Computed values

[r2SCAN+rVV10] monoclinic Cs3Rb2InBr6 in C2/m: calculated band-gap energy = 3.38 eV
[r²SCAN] La3YTi4O14 in R-3m: calculated band-gap energy = 3.30 eV